First-principles data

single Cl-for-Se substitution in a freestanding 2H-WSe2 monolayer strained in plane to εxx = εyy = +2% by rev-vdW-DF2 (remark: depends on the cell's size; a carrier spreads over the cell; not checked against measurements) => E_form (neutral, Cl2(g) and Se(s) reservoirs) 1.02 eV
Ti-doped 2H-WS2 monolayer (free-standing) with Ti replacing W and a neighbouring adsorbed H atom by hybrid DFT (HSE06) (remark: the same atoms are lower as another defect; a lower bound, as the guest's own compounds aren't counted; not checked against measurements) => energy to form the neutral defect at the W-rich limit, taking Ti from its hcp phase and H from gaseous H2 -0.04 eV, energy to form the neutral defect at the S-rich limit, taking Ti from its hcp phase and H from gaseous H2 -2.78 eV
Si on Mo's site in free-standing monolayer 2H-MoTe2 by r²SCAN+rVV10 (remark: not checked against measurements) => formation energy when neutral (from diamond-structure Si and bcc Mo) 2.92 eV
W_Se substitutional impurity in unsupported Janus monolayer WSSe with 2H structure by hybrid DFT (HSE06) (remark: not checked against measurements) => formation energy when neutral (from bcc W and solid Se) 6.30 eV
O_S in the top S plane paired with the nearest-site O_S in the bottom plane of free-standing ML 2H-MoS2 by hybrid DFT (HSE06) (remark: not checked against measurements) => formation energy for q = 0, chemical potentials from O2 gas and α-S -2.19 eV
an adatom of Ag on free-standing monolayer 2H-MoSe2 by rev-vdW-DF2 (remark: not checked against measurements) => formation enthalpy of the neutral defect with respect to fcc Ag 2.06 eV
Na adatom on free-standing monolayer h-BN by r²SCAN+rVV10 (remark: not checked against measurements) => E_f(q = 0), μ_Na = μ(bcc Na) 1.00 eV
intralayer interstitial Se in free-standing monolayer PtSe2 (1T phase) by rev-vdW-DF2 (remark: depends on the cell's size; the same atoms are lower as another defect; not checked against measurements) => uncharged defect formation energy with solid selenium as the reservoir 2.39 eV, energy of formation when neutral, platinum-rich environment 2.83 eV, energy of formation when neutral, selenium-rich environment 2.39 eV